Calculated properties

Calculations on CsCl-type RuAl(110) under a thin melt-quenched Ru layer (layer of 32 atoms per nm², mean of 2 samples, 101 Å² surface cell) with LAK + Boltzmann transport (remark: the same calculation in r2SCAN missed its lab check on pure metals; a learned potential made the layer; so thin a layer can crystallize, which makes the result depend on the cell) yield a diffuseness 1 - p of electron scattering (share of drift momentum lost, 0 if specular) of 0.574, an added resistivity times thickness per surface of a thick film (averaged over current directions) of 6.28 μΩ cm nm, an added resistivity times thickness per surface of a thick film (current along [001]) of 2.50 μΩ cm nm and an added resistivity times thickness per surface of a thick film (current along [1-10]) of 10.07 μΩ cm nm.
Calculations on a surface Si atom (bonded to 3 Si, and to N of the adsorbate; 0.2 Å below the adsorbate-free surface's top heavy atom) beside the adsorbed product of the step Hf(NEtMe)4 → Hf(NEtMe)3* + NEtMe* on bare (100)-oriented silicon surface with asymmetric dimers in a primitive (2×2) pattern (coverage 0.85 per nm²) with PBEsol ΔSCF on r2SCAN+rVV10 geometries (remark: its lab check passed, but had no case like this; the product may have lower forms) yield a core-level Si 2p3/2 binding energy (from the vacuum level of the adsorbate-free surface, calibrated to one measured line) of 104.56 eV and a core-level Si 2p3/2 binding-energy shift (relative to the substrate's own line) of 0.22 eV.
With r2SCAN+rVV10, we obtain for Ge-substituted Pca2₁ Hf$_{0.5}$Zr$_{0.5}$O$_{2}$, 6.25% of cation sites ((001) film at 0% biaxial strain, one quasi-random Hf15Zr15Ge2O64 cell, uniform polarization reversal with the polar and spacer layers swapping roles) a mean travel of the anions relative to the cations of 0.478 Å and an effective charge of an anion over its travel of -1.93 e.
Calculations on the gas-phase ion-pair formation e⁻ + BHEt → BEt⁺ (rearranged) + H⁻ + e⁻ with r2SCAN-D4//ωB97X-D3(BJ) (remark: not checked against measurements) yield a thermochemical threshold energy at 0 K of 10.83 eV.
Calculations on Ta incorporated on the Hf sublattice in m-hafnia (net spin 0 μB at charge +1 and 1 μB at charge 0) with DFT-r2SCAN (remark: from an extrapolated curve; such barriers missed their lab check, and real ones can be far lower) yield a classical capture barrier from the configuration-coordinate curves (electron capture at charge +1) of 0.00 eV and a Marcus capture barrier (electron capture at charge +1) of 0.00 eV.
Calculations on a Ga atom (bonded to 4 O; to 5 O without the defect; 2.36 Å from the defect) at an O vacancy holding two H (charge 0; as two H on metals; the missing O was bonded to 2 In and 2 Ga; nearest metals Ga at 1.8 Å, In at 2.1 Å, Ga at 2.4 Å, In at 2.5 Å and In at 3.6 Å) in a-InGaZnO$_{4}$ model prepared by cooling at 270 K/ps with DFT-r2SCAN (remark: not checked against measurements; a learned potential made the glass; with the core hole its sign may differ) yield an initial-state Ga 1s binding-energy shift (relative to its element's mean in the defect-free film) of 0.57 eV and an initial-state Ga 1s binding-energy shift (relative to the same atom without the defect) of 0.27 eV.
With RPBE//rev-vdW-DF2, we obtain for H loss from adsorbed N$_{2}$H$_{4}$ to give NH$_{2}$NH* and H* on Mo(110) after preadsorption of 2.3 C5H5 per nm² (1.75 nm² cell) (remark: not checked against measurements) a reaction energy (each species adsorbed separately) of -1.27 eV.
With r2SCAN+rVV10 on r2SCAN geometries, we obtain for cleavage on the (311) plane of MgO (space group Fm-3m) (cut between atomic planes 0.63 Å apart, with O outermost on one side and Mg on the other) (remark: not checked against measurements) a peak traction (in rigid separation, estimated at r2SCAN's peak opening) of 43.2 GPa.
Calculations on Si-O cleavage by aqueous HF/HCl in a Si(OH)$_{3}$-OSiH$_{3}$ cluster representing SiO$_{2}$ (3 further explicit waters, etchant at 1 mol/L, its parts already together, associative path) with r2SCAN-D4/SMD//B3LYP-D4 (remark: this method missed its lab check) yield a Gibbs energy barrier at 25 °C (largest rise from the reactants or any minimum reached first) of 54.0 kJ/mol and a log10 of the Eyring rate per bond in s⁻¹ (25 °C, 1 mol/L of preassociated etchant) of 3.3.
Calculations on the cell's unreacted O-H bonds (3, held in place) around the step O-H* + HfCl4 → O-HfCl3* + HCl on α-cristobalite SiO2(101) with 4.9 single silanols per nm² (1.6 nm² cell) with PBEsol Born charges (remark: not checked against measurements; rough, from few k-points) yield a summed infrared intensity of their stretches (before the step, field normal to the surface) of 22 km/mol.
Calculations on Ru (space group P63/mmc) (in compression along [2-1-10], other stresses relaxed) with DFT-r2SCAN yield a volume change (at 0.8% compressive strain) of -0.4 %, a volume change (at 2% compressive strain) of -1.1 %, a volume change (at 4% compressive strain) of -2.2 %, a volume change (at 6% compressive strain) of -3.2 %, a volume change (at 8% compressive strain) of -4.2 % and a volume change (at 10% compressive strain) of -5.1 %.
Calculations on Fe in an interstitial position in beta-silicon nitride (charge +1, 3 unpaired electrons, no free-carrier scattering, 1e20 defects/cm³) with HSE06 (partly with r2SCAN force constants) + T-matrix and Boltzmann transport (remark: the same calculation in r2SCAN missed its lab check on dopants that give free carriers; the defect's scattering is probably a little low; leaves out scattering by the defect's spin or reorientation; this method makes the pure crystal's conductivity far too high) yield a mean phonon-defect scattering rate (2 THz) of 0.93 ns⁻¹, a mean phonon-defect scattering rate (3 THz) of 9.9 ns⁻¹, a mean phonon-defect scattering rate (4 THz) of 220 ns⁻¹, a mean phonon-defect scattering rate (6 THz) of 11 ns⁻¹, a mean phonon-defect scattering rate (8 THz) of 12 ns⁻¹ and a mean phonon-defect scattering rate (12 THz) of 21 ns⁻¹.